Formula  Symmetry  Case  Functional  Remark  Result  experimental value
Nb9Pd25Au2  C2  far pair  optPBE-vdW  -  N(E) within ~0.4 eV of E_F 0.541 states/eV per atom  -
InGa4P2As3  No. 119  (100) slab, 6.0 Å thick film  DFT (r2SCAN)  -  γ_surf 0.80 J/m^2  -
Pd2Au2Ag3  No. 12  (001) slab, 12.5 Å thick film  hybrid DFT (HSE06)  doubtful: it includes the strain energy of another functional's geometry  γ_surf 1.01 J/m^2  -
NaMg2InSe4  No. 121  (100) slab, 9.4 Å thick film  hybrid DFT (HSE06)  -  theoretical E_g 2.15 eV  -
PbO2  Pnma  Na substituting for Pb, 1 in 8  DFT (r2SCAN)  -  substitution energy E_sub 4.59 eV  -
Sc3RuAg2  -  (110) film, around 9 Å in thickness, indices relative to the ordered structure's axes, outermost Ag exchanged for Cd  DFT (LDA)  -  N(E) within ~0.2 eV of E_F 0.879 states/eV per atom  -
Fe2Pd7  No. 69  -  optPBE-vdW  -  theoretical E_g 0.00 eV  -
AuIn  No. 194  (10-10) slab, 14.9 Å thick film  DFT (LDA)  -  work function 4.04 eV  -
BaAg2SiS2Te2  No. 5  -  r2SCAN+SOC  doubtful: it includes the strain energy of another functional's geometry  E_f -0.84 eV per atom  -
MnFePd3Ni3  Pmmm  -  PBEsol+DMFT  -  max. long-lived d moment (PM state) 3.918 μ_B; maximum instantaneous local moment of a d shell 4.016 μ_B  -
CaV2O5  No. 59  nitrogen substitutional on oxygen (next to 1 V), 1-in-20 replacement  vdW-DF-cx  not the ground state; doubtful: it includes the strain energy of another functional's geometry  substitution energy E_sub 2.77 eV  -
Ca4LaSe5  No. 139  neutral selenium vacancy (next to 6 Ca), 30-site supercell, all Δμ = 0 relative to the elemental phases  hybrid DFT (HSE06)  doubtful: it includes the strain energy of another functional's geometry  E_form 4.90 eV  -
dicopper oxide (Cu2O)  No. 96  -  DFT (r2SCAN)  -  E_f -0.34 eV per atom  Cu2O (α): formation enthalpy = -166.69 kJ/mol (298 K)
PtNi3  No. 12  (010) slab, 3.9 Å thick film  DFT (r2SCAN)  -  work function 4.45 eV  -
Ru3Ni  No. 187  (11-20) slab, 8.0 Å thick film  HISS  -  theoretical E_g 0.00 eV  -
Nb2Sn3S7Se3  No. 8  -  r2SCAN+D3(BJ)  -  volume 23.6 Å^3/atom  -